KTlBr$_4$ (100) (P2$_1$2$_1$2$_1$, no. 19)
functional: r2SCAN+rVV10
specific surface energy: 0.2 J m⁻²

Ni$_3$IrO$_5$ (C2/c, no. 15)
functional: r2SCAN+U
mass per unit volume: 8.12 g cm⁻³
formation energy with respect to competing phases: 184 meV atom⁻¹
density of states at the Fermi level: 0.26 per eV per atom

GeRu$_2$O$_6$ (P$\bar{4}$2$_1$m, no. 113)
functional: r2SCAN
calculated energy gap: 0.4 eV

Ge2ON2 (C2/c)
functional: HSE06
calculated energy gap: 4.0 eV

YPdPt6Al4 (P-6m2)
functional: r2SCAN
mass per unit volume: 12.68 g cm⁻³
formation energy with respect to competing phases: 101 meV atom⁻¹
cohesive energy: 5.75 eV atom⁻¹
density of states at the Fermi level: 0.27 per eV per atom

Ac2MgTiO6 (R-3)
functional: HSE06
calculated energy gap: 4.9 eV

BaNiC (P2$_1$/m, no. 11)
functional: r2SCAN
maximum local magnetic moment: 0.08 μ_B
saturation magnetisation μ_0M_s: 0.04 T
abs((N_↑ − N_↓)/(N_↑ + N_↓)) at E$_F$: 6 %

CrRuAl$_3$ (P4/nmm, no. 129)
functional: r2SCAN
mass per unit volume: 5.65 g cm⁻³
formation energy with respect to competing phases: 59 meV atom⁻¹
cohesive energy: 4.61 eV atom⁻¹
density of states at the Fermi level: 0.13 per eV per atom

LiReO4 (P1)
functional: r2SCAN
formation energy per atom: -2.0 eV atom⁻¹
measured: LiReO4 (phase not stated): formation enthalpy -1060.4 kJ/mol (298.15 K)

La$_2$YSe (P4/nmm, no. 129)
functional: r2SCAN
mass per unit volume: 5.61 g cm⁻³
cohesive energy: 4.62 eV atom⁻¹
density of states at the Fermi level: 0.782 per eV per atom

Sn$_2$GeO$_6$ (P$\bar{3}$1m, no. 162)
functional: r2SCAN+rVV10
mass per unit volume: 6.99 g cm⁻³
formation energy with respect to competing phases: 223 meV atom⁻¹
cohesive energy: 4.83 eV atom⁻¹

InPaO$_4$ (C2/c, no. 15)
functional: r2SCAN
ion-clamped dielectric constant (r²SCAN): 5.19

CuSc$_2$TaN$_4$ (Cm, no. 8)
functional: r2SCAN
calculated lowest direct bandgap: 0.60 eV

CsCuHfS3 (Cmcm)
functional: r2SCAN, harmonic
lowest optical phonon frequency ω$_{opt}$(Γ) in r2SCAN (< 0 if imaginary): 46 cm⁻¹
r2SCAN maximum zone-center phonon frequency without the nonanalytic correction: 346 cm⁻¹
r2SCAN minimum phonon frequency ω$_{min}$ over cell-doubling modes (< 0 if imaginary): 28 cm⁻¹
r2SCAN most negative phonon frequency (0 if no imaginary modes): 0 cm⁻¹
phonon cutoff frequency from r2SCAN: 346 cm⁻¹
centre of gravity of the r²SCAN vibrational density of states: 175 cm⁻¹

In$_2$WN$_4$ (R$\bar{3}$, no. 148)
functional: r2SCAN
formation energy per atom: -0.2 eV atom⁻¹

Rh$_3$V$_2$O$_{10}$ (P$\bar{4}$2$_1$m, no. 113), double counting: following, bands: pbesol, kelvin: 600
functional: PBEsol+DMFT at 600 K, paramagnetic
remark: with its metals' d counts shifted unequally
mass enhancement m*/m from DFT+DMFT: 1.38
Sommerfeld coefficient γ per formula unit from DMFT: 19.0 mJ/(mol K²)

ZnNi$_2$ZrO$_5$ (Pc, no. 7)
functional: r2SCAN+U
formation energy per atom: -2.1 eV atom⁻¹

BaLa$_5$Ga$_3$ (P6$_3$/mcm, no. 193)
functional: r2SCAN
mass per unit volume: 6.42 g cm⁻³
formation energy with respect to competing phases: 176 meV atom⁻¹
cohesive energy: 3.68 eV atom⁻¹
density of states at the Fermi level: 0.64 per eV per atom

Zn$_3$RuSe$_8$ (R$\bar{3}$, no. 148)
functional: r2SCAN
formation energy per atom: -0.4 eV atom⁻¹

Zr$_2$Nb$_4$Fe$_7$ (10$\bar{1}$1) (R$\bar{3}$m, no. 166)
functional: r2SCAN
E$_{vac}$ − E$_F$: 3.8 eV

ScAlTiO$_5$ (P$\bar{1}$, no. 2)
functional: r2SCAN
calculated lowest direct bandgap: 3.27 eV

K2ThSb2 (Ibam), no spin
functional: r2SCAN+rVV10
formation energy per atom: -0.6 eV atom⁻¹

CsNi$_4$As$_7$ (R$\bar{3}$, no. 148)
functional: HSE06
calculated energy gap: 1.7 eV

Zn$_2$FeScO$_5$ (Pc, no. 7)
functional: r2SCAN+U
volume: 12 Å^3/atom